rev-vdW-DF2 gives the band of the bend of OH bonded to Si (mixed with the Si-O stretch of OH bonded to Si; motion of the slab's own bonds; the 2nd highest in wavenumber of 4 such; one mode per cell) at the reacting site before the step O-H* + SiMe3(NMe2) → O-SiMe2(NMe2)* + CH4 on amorphous SiO2 with 4.1 OH per nm² (1.5 nm² cell) (remark: not checked against measurements; one small patch, and a learned potential made the glass) a per-cell infrared absorption intensity for light polarized normal to the surface of 0.0 km/mol.
B2GP-PLYP-D3(BJ)//ωB97X-D3(BJ) predicts that the gas-phase ion-pair formation e⁻ + GaMe2(OEt) → GaMe2⁺ + OEt⁻ + e⁻ (remark: not checked against measurements) has a minimum energy thermochemically required for the reaction at 0 K of 8.39 eV.